Calculated properties

With transition-state theory on rev-vdW-DF2//r2SCAN+rVV10 (no better than guessing on published processes), we obtain for the initial uptake of tetrakis(dimethylamido)zirconium after the inhibitor bis(dimethylamino)dimethylsilane (100 Pa; a layer with a one-molecule gap in each cell wherever it stays) on bare Cu(111) versus hydroxylated monoclinic ZrO2(-111), with 4.5 bridging OH per nm² (precursor at 10 Pa) (remark: this method missed its lab check on sticking probabilities; first steps on ideal surfaces, not a film's selectivity; this approach missed its lab check on selectivity; uptake on Cu(111) may be too high) a log10 of the uptake rate ratio of Cu(111) to ZrO2 at 150 °C of 0.3.